| compound | system | method | Zn-N distance (bond that the reaction forms) [Å] | Zn-N Mayer bond order (bond that the reaction forms) |
|---|---|---|---|---|
| reactant complex of the gas-phase ligand exchange Sb(N(CH3)2)3 + Zn(C2H5)2 → Sb(N(CH3)2)2(C2H5) + Zn(N(CH3)2)(C2H5) | singlet state | ωB97X-D3(BJ) | 2.35 | 0.15 |